First-principles data

r²SCAN predicts that Ga5PAs4 in R3m, No. 160 has a hole eff. mass (directional harmonic avg.) of 0.147 m_0. PBE predicts that SnGeSe2 in Pmc21, No. 26 has a hole eff. mass (directional harmonic avg.) of 0.348 m_0. PBEsol predicts that La4Y2O9 in C2/m, No. 12 (under 10 GPa) (remark: doubtful) has a hole eff. mass (directional harmonic avg.) of 1.547 m_0. PBE predicts that cristobalite-like GeSe2 in I-42d (-2.4% uniaxial strain along [100]) has a hole eff. mass (directional harmonic avg.) of 0.457 m_0, a strain energy per atom of 1.266 meV atom⁻¹ and a σ (uniaxial, tension positive) of -0.436 GPa. LDA predicts that Sn5Ge3O8 in Cm, No. 8 (under 0.5 GPa) has a hole eff. mass (directional harmonic avg.) of 1.603 m_0. RPBE predicts that Al3AsSb2 in Imm2 has a hole eff. mass (directional harmonic avg.) of 0.175 m_0, a Hill shear modulus of 32.58 GPa and a Young's modulus E in the Hill approximation of 80.70 GPa. PBEsol+D3 gives Mg2CdZn3O6 in P3m1, No. 156 a hole eff. mass (directional harmonic avg.) of 1.096 m_0. PBE predicts that ScIn2GaO6 in R3, No. 146 (+2% strain applied along the [1-100] axis) (remark: doubtful) has a hole eff. mass (directional harmonic avg.) of 1.978 m_0.